DFT results

the cesium antimonide Cs₃Sb₇ (P6₃) was studied in hybrid DFT (HSE06), where its calculated min. direct gap equals 1.81 eV.
Within DFT (r2SCAN), Na₃Cu₂P₃O₁₂ (C2/c) is found to have a maximum atomic magnetic moment μ_max of 1.04 Bohr magnetons, a μ_0M of 0.00 T and an energetic preference for ferromagnetism over the lowest-lying alternative ordering of -70 meV per magnetic atom.
Within DFT (r2SCAN), the lutetium iron silicide Lu₃Fe₂Si₃ (Cmcm) is found to have a calculated energy band gap of 0.00 eV.
FeSbO₄ (Cmmm) was studied in r2SCAN+U, where its elastic shear modulus equals 103 GPa and its Young's modulus equals 265 GPa.
Sb₃B₅O₁₂ (Cm) was studied in DFT-PBE, where its calculated min. direct gap equals 4.54 eV.
Within DFT (r2SCAN), K5IO6 (P31m) is found to have a crystallographic density D_x of 3.14 g/cc and an atomization energy per atom of 3.16 eV/atom.
LuMn₅Bi₆ intermetallic (R3m) was studied in DFT (r2SCAN), where its crystallographic density D_x equals 9.22 g/cc, its formation energy with respect to competing phases equals 49 meV atom⁻¹, its atomization energy per atom equals 2.99 eV/atom and its D(E_F) equals 0.35 per eV per atom.
Within r2SCAN+rVV10, Cs2TlBiSb2 (R3m) is found to have a volume per atom of 38.7 Å^3/atom.
Within r2SCAN+U, K6Mn7Sb3O18 (P-1) is found to have a calculated min. direct gap of 0.47 eV.
MgPtC₂N₂ (Immm) was studied in DFT (r2SCAN), where its formation energy from the elements equals -0.24 eV/atom.
the vanadium iron boride VFe₂B (Fm3̄m) was studied in DFT-PBE, where its volume per atom equals 9.6 Å^3/atom.
Within r2SCAN+rVV10, Li2GeC3Br4 (P-3m1) is found to have a formation energy from the elements of -0.82 eV/atom.
Within r2SCAN+rVV10, Mg₂LiPCl₂ (P3̄m1) is found to have a crystallographic density D_x of 2.02 g/cc and an atomization energy per atom of 3.47 eV/atom.
FeCo₆Ga intermetallic (P6̄m2) was studied in DFT (r2SCAN), where its volume per atom equals 11.2 Å^3/atom.
Within r2SCAN+rVV10, VI2 (R-3m) is found to have a crystallographic density D_x of 5.27 g/cc, a formation energy with respect to competing phases of -164 meV atom⁻¹ and an atomization energy per atom of 3.47 eV/atom. As measured, VI2 (P-3m1) has a cohesive energy of 3.4 eV per atom (heats of formation). As measured, VI2 (β) has a density of 5.25 g/cm³.
Within r2SCAN+rVV10, the cesium cobalt oxide Cs₂Co₂O₅ (Cccm) is found to have a crystallographic density D_x of 4.44 g/cc, a formation energy with respect to competing phases of 115 meV atom⁻¹ and an atomization energy per atom of 4.21 eV/atom.